DFT results

[PET-MAD-S 1.6 (machine-learned potential)] Ca2BrCl7 (space group P1, No. 1): ΔHf = -1.6 eV atom⁻¹
[r²SCAN] LaYGaGe (space group Amm2): ΔHf = -0.9 eV atom⁻¹
[HSE] CdNbPd2 (space group P4/mmm, No. 123): ΔHf = -0.5 eV atom⁻¹
[optB88-vdW] BaSnS2 (space group Pm, No. 6): ΔHf = -1.5 eV atom⁻¹